{"compound": "Hf3Ta3Al2C4", "space_group": "P3m1", "method": "r2SCAN+rVV10+SOC", "electronic DOS in a window of about ±0.4 eV centered on the Fermi energy [states/eV per atom]": 0.276}
{"compound": "NbW2MoSe8", "space_group": "Pmm2", "method": "DFT (PBEsol)", "remark": "doubtful", "electronic DOS in a window of about ±0.4 eV centered on the Fermi energy [states/eV per atom]": 0.263}
{"compound": "WMoTe4", "space_group": "Pm", "method": "DFT (PBE)", "electronic DOS in a window of about ±0.4 eV centered on the Fermi energy [states/eV per atom]": 0.329}
{"compound": "Ti2VMoS8", "space_group": "P3m1", "method": "optB88-vdW", "electronic DOS in a window of about ±0.4 eV centered on the Fermi energy [states/eV per atom]": 0.319, "degree of spin polarisation around E_F [%]": -5.22, "largest local spin magnetic moment μ_spin [μB]": 0.736}
{"compound": "Mo2Re2S7Se", "space_group": "P3m1", "method": "DFT (PBE)", "electronic DOS in a window of about ±0.4 eV centered on the Fermi energy [states/eV per atom]": 0.403}
{"compound": "HfPt6Si6", "space_group": "P6/mmm", "system": "under 2.5 GPa", "method": "DFT (PBE)", "remark": "doubtful", "electronic DOS in a window of about ±0.4 eV centered on the Fermi energy [states/eV per atom]": 0.453}
{"compound": "Ti5W3C4", "space_group": "R3m", "system": "biaxially strained by -0.5% in the (0001) plane", "method": "DFT (PBEsol)", "electronic DOS in a window of about ±0.4 eV centered on the Fermi energy [states/eV per atom]": 0.673, "strain energy [meV/atom]": 0.822, "⟨σ_∥⟩ (tension positive) [GPa]": -2.064}
{"compound": "ZrIrCo5Ge6", "space_group": "Cmm2", "method": "SCAN", "electronic DOS in a window of about ±0.4 eV centered on the Fermi energy [states/eV per atom]": 0.519}
{"compound": "Pd2Se3S", "space_group": "P21", "system": "+1% uniaxial deformation along [010]", "method": "rev-vdW-DF2", "remark": "doubtful", "electronic DOS in a window of about ±0.4 eV centered on the Fermi energy [states/eV per atom]": 0.253}
{"compound": "NbSnS4", "space_group": "P2/m", "method": "DFT (PBE)", "electronic DOS in a window of about ±0.4 eV centered on the Fermi energy [states/eV per atom]": 0.351}
{"compound": "Mo6AgS8", "space_group": "R-3", "method": "DFT (PBE)", "remark": "doubtful", "electronic DOS in a window of about ±0.4 eV centered on the Fermi energy [states/eV per atom]": 0.537}
{"compound": "Sc2TaNbRu4Si4", "space_group": "Pm", "system": "under +2.25% shear between [001] and [100]", "method": "DFT (PBE)", "electronic DOS in a window of about ±0.4 eV centered on the Fermi energy [states/eV per atom]": 0.571, "strain energy [meV/atom]": 2.025, "τ [GPa]": 1.856}
{"compound": "Pb7C4Ge3", "space_group": "R3m", "system": "at 3 GPa", "method": "DFT (PBE)", "electronic DOS in a window of about ±0.4 eV centered on the Fermi energy [states/eV per atom]": 0.377}
{"compound": "PdNi6Cu2Sn3", "space_group": "P-3m1", "system": "biaxially strained by -3% in the (0001) plane", "method": "r2SCAN+rVV10", "electronic DOS in a window of about ±0.4 eV centered on the Fermi energy [states/eV per atom]": 0.507, "strain energy [meV/atom]": 27.25, "⟨σ_∥⟩ (tension positive) [GPa]": -11.54}
{"compound": "TiSnSe4", "space_group": "Imma", "method": "RPBE", "electronic DOS in a window of about ±0.4 eV centered on the Fermi energy [states/eV per atom]": 0.343}
{"compound": "HTT La2CuO4", "method": "DFT (LDA)", "electronic DOS in a window of about ±0.4 eV centered on the Fermi energy [states/eV per atom]": 0.159}